Crystal; Symmetry; Method; Remark; E_f [eV per atom]
KBeSb (potassium beryllium antimonide); #194; LAK; -; -0.30
Ba₂YNbO₆ (barium yttrium niobium oxide); #123; DFT (LDA); doubtful: it includes the strain energy of another functional's geometry; -3.43
ScPb₂NbO₆ (scandium lead niobium oxide); #25; DFT-PBE; -; -2.28
Tb₃Fe₂Si₇ (terbium iron silicide); #65; DFT-PBE; -; -0.62
intermetallic Ni₂Ag₃Cu₂Ga; #47; PET-OMat-S (machine-learned potential); -; 0.04
ordered In₀.₅Al₀.₅P₀.₅As₀.₅; #156; PBE+rVV10L; doubtful: it includes the strain energy of another functional's geometry; -0.32
ordered Hg₀.₅Zn₀.₅S₀.₅Te₀.₅; #160; optB86b-vdW; doubtful: it includes the strain energy of another functional's geometry; -0.28
ZrTiWC (zirconium titanium tungsten carbide); #187; DFT-PBEsol; -; -0.22
Sr₂ZrSnO₆ (strontium zirconium tin oxide); #123; DFT-r2SCAN; doubtful: it includes the strain energy of another functional's geometry; -3.06
ordered GeS₀.₂₅Se₀.₂₅Te₀.₅; #6; PET-OMat-S (machine-learned potential); doubtful: it includes the strain energy of another functional's geometry; -0.14
ZnSiPAs; #156; rSCAN; doubtful: it includes the strain energy of another functional's geometry; -0.24
Sr₂RuNbO₆ (strontium ruthenium niobium oxide); #123; DFT-PBE; doubtful: it includes the strain energy of another functional's geometry; -2.38
ordered Cs₀.₆Na₀.₄Cl; #123; r²SCAN+D4; doubtful: it includes the strain energy of another functional's geometry; -2.08
intermetallic AuGa₃; #38; DFT-PBEsol; -; -0.07
B3NP2; Imm2; PET-OMAD-S (machine-learned potential); -; -0.44
Al₄P₃ (aluminum phosphide); #166; optB88-vdW; doubtful: it includes the strain energy of another functional's geometry; -0.36
PbCaSn₂O₆ (lead calcium tin oxide); #123; DFT-PBEsol; -; -1.76
intermetallic Co₂AgCu₃; #6; DFT (LDA); doubtful: it includes the strain energy of another functional's geometry; 0.22
intermetallic Ti₄IrNi₃; #123; SCAN; doubtful: it includes the strain energy of another functional's geometry; -0.59
ordered Sr₀.₅Ba₀.₅HfO₃; #123; MACE-MPA-0 (machine-learned potential); -; -3.52
ordered GeS₀.₅Se₀.₅; #14; rVV10; -; -0.34
ordered AlP₀.₅As₀.₅; #115; DFT-PBE; -; -0.55
Pb4SSeTe2; P3m1; DFT-PBEsol; doubtful: it includes the strain energy of another functional's geometry; -0.27
BaK₂S₂ (barium potassium sulfide); #164; DFT-PBE; -; -1.44